DFT results

r2SCAN shifted to the HSE06 gap gives Lu3TaO7 (space group Pnma) a refractive index along the a axis at 589 nm of 2.03, a n (E ∥ b, λ = 589 nm) of 2.08 and a refractive index for 589 nm light polarised parallel to the c-axis of 2.06.
r2SCAN shifted to the HSE06 gap gives Na3Al2As3 (space group Cmcm) a calculated energy difference ΔE (absorption onset minus band gap) of 0.21 eV, a photon energy at which the direct absorption coefficient reaches 10 μm⁻¹ of 2.78 eV, an α at 589 nm (direct transitions only) of 0.023 per μm and a photovoltaic efficiency limit of a 0.5 μm film from direct optical transitions of 15.4 %.
r²SCAN predicts that Ba2In2Sn2As (space group C2/m) has an In quadrupolar coupling magnitude of 164 MHz, a highest pure quadrupole resonance frequency of indium of 27.2 MHz, an electric field gradient (EFG) Vzz at tin nuclei of -18.4 ×10²¹ V/m², a Sn quadrupolar asymmetry parameter ηQ of 0.38, an electric field gradient (EFG) Vzz at arsenic nuclei of 20.1 ×10²¹ V/m² and an As quadrupolar asymmetry parameter ηQ of 0.01.
r2SCAN+rVV10 predicts that CsRb2Ag2Cl7 (space group I4/mmm) has a spectral reflectance R(λ) at 450 nm of 1 %, a spectral reflectance R(λ) at 550 nm of 4 %, a spectral reflectance R(λ) at 633 nm of 19 % and a spectral reflectance R(λ) at 650 nm of 25 %.
r2SCAN+U predicts that Ba3Fe2O6 (space group I4/mmm) has a shear modulus G of 49.1 GPa, an E of 127 GPa, a Poisson coefficient of 0.30, a density ρ of 5.98 g/cc, an inverse volume compressibility of 105 GPa and a Ranganathan–Ostoja-Starzewski anisotropy index of 1.1.
r²SCAN predicts that Hf4Ru3Ir (space group I4/mmm) has a mean Bader charge on hafnium atoms of 1.62 e, a mean Bader charge on ruthenium atoms of -1.48 e and a mean Bader charge on iridium atoms of -2.05 e.
r²SCAN predicts that Cu3Au2 (space group C2/m) has an absorption cross section per unit volume of a small sphere in water from 400 to 700 nm of 28 μm²/μm³ and an absorption cross section per unit volume of a small sphere in water from 700 to 1350 nm of 1.9 μm²/μm³.
r2SCAN+rVV10 gives C9H10BF3N3P (space group P2_1) a C11 of 12.7 GPa, a C12 of 10.7 GPa, a C13 of 8.4 GPa, a C22 of 24.4 GPa, a C23 of 13.8 GPa and a C33 of 23.1 GPa.